Calculated properties

Ba2PdGa (space group R3m) / PBEsol / density of states within about 0.2 eV of the Fermi level 1.015 states/eV per atom / mean Fermi velocity 2.904 10⁵ m/s / shear modulus (Hill average) 5.01 GPa / Young's modulus (Hill average) 13.69 GPa / elastic constant C11 39.88 GPa / elastic constant C12 29.88 GPa